DFT results

According to PET-OMat-S+D3(BJ) (machine-learned potential), Cs₃TlCl₄ (cesium thallium chloride) in I4/mmm has an isotropic shear modulus μ (Hill approximation) of 6.25 GPa, a modulus of elasticity (Hill average) of 16.45 GPa, a second-order elastic constant C11 of 34.73 GPa, a second-order elastic constant C12 of 4.49 GPa, a second-order elastic constant C13 of 5.22 GPa and a second-order elastic constant C33 of 34.86 GPa.
At the SevenNet-0 (machine-learned potential) level, AgFPbSe in P4/nmm shows an average volume per atom of 21 Å³ per atom.
At the DFT (LDA) level, Hg₃SSeTe in P2₁ shows an average volume per atom of 29 Å³ per atom.
According to PET-MAD-S 1.6 (machine-learned potential), Y2Cu2Te3S in Cm has a polycrystalline transverse sound velocity of 2.260 km/s and a Debye characteristic temperature from elastic data of 253.9 K.